First-principles data

RbC8 (Fddd), r2SCAN structure, axes a < b < c / DFT-PBEsol / Sharvin conductance per unit area through the (001) plane 0.0786 ×10¹⁵ S/m² / Sharvin conductance per unit area through the (100) plane 0.438 ×10¹⁵ S/m² / Sharvin conductance per unit area through the (010) plane 0.417 ×10¹⁵ S/m² / Sharvin conductance per unit area through the (110) plane 0.419 ×10¹⁵ S/m² / Sharvin conductance per unit area through the (101) plane 0.429 ×10¹⁵ S/m² / Sharvin conductance per unit area through the (011) plane 0.392 ×10¹⁵ S/m²
barium magnesium silicide BaMg₄Si₃ (P4/mmm), r2SCAN structure / LAK (remark: its Fermi surface is small, so slight doping could change this greatly) / Sharvin conductance per unit area through the (001) plane 0.0252 ×10¹⁵ S/m² / Sharvin conductance per unit area through the (100) plane 0.0351 ×10¹⁵ S/m² / Sharvin conductance per unit area through the (110) plane 0.0380 ×10¹⁵ S/m² / Sharvin conductance per unit area through the (101) plane 0.0352 ×10¹⁵ S/m² / Sharvin conductance per unit area through the (111) plane 0.0369 ×10¹⁵ S/m²
MoSi2-type TaNi₂, r2SCAN structure / DFT-HSE06 (remark: the lattice has imaginary phonons at 295 K in one or more functionals) / Sharvin conductance per unit area through the (001) plane 0.476 ×10¹⁵ S/m² / Sharvin conductance per unit area through the (100) plane 0.543 ×10¹⁵ S/m² / Sharvin conductance per unit area through the (110) plane 0.596 ×10¹⁵ S/m² / Sharvin conductance per unit area through the (101) plane 0.542 ×10¹⁵ S/m² / Sharvin conductance per unit area through the (111) plane 0.588 ×10¹⁵ S/m²
B20 PdAl, r2SCAN structure / DFT-HSE06 / Sharvin conductance per unit area through the (001) plane 0.415 ×10¹⁵ S/m² / Sharvin conductance per unit area through the (110) plane 0.402 ×10¹⁵ S/m² / Sharvin conductance per unit area through the (111) plane 0.417 ×10¹⁵ S/m²
B19 MoIr (Pmma), r2SCAN structure, axes b < a < c / LAK / Sharvin conductance per unit area through the (111) plane 1.12 ×10¹⁵ S/m²
barium osmium phosphide BaOs₂P₂ (I4/mmm), r2SCAN structure / DFT-r2SCAN / Sharvin conductance per unit area through the (001) plane 0.190 ×10¹⁵ S/m² / Sharvin conductance per unit area through the (100) plane 0.371 ×10¹⁵ S/m² / Sharvin conductance per unit area through the (110) plane 0.358 ×10¹⁵ S/m² / Sharvin conductance per unit area through the (101) plane 0.359 ×10¹⁵ S/m² / Sharvin conductance per unit area through the (111) plane 0.352 ×10¹⁵ S/m²
calcium platinum germanide CaPt₂Ge₂ (P4/nmm), r2SCAN structure / DFT-HSE06 / Sharvin conductance per unit area through the (001) plane 0.215 ×10¹⁵ S/m² / Sharvin conductance per unit area through the (100) plane 0.664 ×10¹⁵ S/m² / Sharvin conductance per unit area through the (110) plane 0.664 ×10¹⁵ S/m² / Sharvin conductance per unit area through the (101) plane 0.629 ×10¹⁵ S/m² / Sharvin conductance per unit area through the (111) plane 0.645 ×10¹⁵ S/m²
barium platinum arsenide BaPtAs₂ (Cmcm), r2SCAN structure, axes c < a < b / r2SCAN+SOC / Sharvin conductance per unit area through the (001) plane 0.363 ×10¹⁵ S/m² / Sharvin conductance per unit area through the (100) plane 0.336 ×10¹⁵ S/m² / Sharvin conductance per unit area through the (010) plane 0.165 ×10¹⁵ S/m² / Sharvin conductance per unit area through the (110) plane 0.328 ×10¹⁵ S/m² / Sharvin conductance per unit area through the (101) plane 0.373 ×10¹⁵ S/m² / Sharvin conductance per unit area through the (011) plane 0.355 ×10¹⁵ S/m²
lutetium nickel boride LuNiB₄ (Pbam), r2SCAN structure, axes c < a < b / DFT-HSE06 / Sharvin conductance per unit area through the (111) plane 0.514 ×10¹⁵ S/m²
yttrium osmium boride YOsB₂ (Pnma), r2SCAN structure, axes b < a < c / LAK / Sharvin conductance per unit area through the (001) plane 0.199 ×10¹⁵ S/m² / Sharvin conductance per unit area through the (100) plane 0.244 ×10¹⁵ S/m² / Sharvin conductance per unit area through the (010) plane 0.210 ×10¹⁵ S/m² / Sharvin conductance per unit area through the (110) plane 0.225 ×10¹⁵ S/m² / Sharvin conductance per unit area through the (101) plane 0.212 ×10¹⁵ S/m² / Sharvin conductance per unit area through the (011) plane 0.208 ×10¹⁵ S/m²
LuRu2Si2 (I4/mmm), r2SCAN structure / DFT-r2SCAN / Sharvin conductance per unit area through the (001) plane 0.667 ×10¹⁵ S/m² / Sharvin conductance per unit area through the (100) plane 0.531 ×10¹⁵ S/m² / Sharvin conductance per unit area through the (110) plane 0.499 ×10¹⁵ S/m² / Sharvin conductance per unit area through the (101) plane 0.558 ×10¹⁵ S/m² / Sharvin conductance per unit area through the (111) plane 0.505 ×10¹⁵ S/m²
W5Si3-type pentavanadium trisilicide, r2SCAN structure / DFT-PBEsol / Sharvin conductance per unit area through the (001) plane 0.277 ×10¹⁵ S/m² / Sharvin conductance per unit area through the (100) plane 0.304 ×10¹⁵ S/m² / Sharvin conductance per unit area through the (110) plane 0.317 ×10¹⁵ S/m² / Sharvin conductance per unit area through the (101) plane 0.297 ×10¹⁵ S/m² / Sharvin conductance per unit area through the (111) plane 0.304 ×10¹⁵ S/m²